Simulation summary

Compound	Case	Method	Remark	Most negative segregation energy from an interstitial site in bulk NiSi2 (negative if segregation is favoured) [eV]
interstitial H at the Σ5 (310)[001] STGB in CaF2-type NiSi2	one solute atom per 0.92 nm²	DFT (PBEsol)	not checked against measurements	-1.05
interstitial C at the coincidence interface of Si-terminated NiSi2(111) with Si-terminated 3C-SiC(111)	one solute atom per 1.13 nm², matched at 9:13 surface cells, rotated by 13.9°, SiC strained by 2.9% and 2.9%	RPBE	not checked against measurements; an idealized interface, with no sites tried inside the SiC	-1.67
interstitial B at the metastable form of the coincidence interface of Si-terminated NiSi2(111) with O-terminated α-quartz SiO2(0001)	one solute atom per 0.88 nm², matched at 7:4 surface cells, rotated by 19.1°, SiO2 strained by 2.4% and 2.4%	DFT (PBEsol)	not checked against measurements; an idealized interface, with no sites tried inside the SiO2; the partner has distorted; the clean interface may be only metastable	-3.25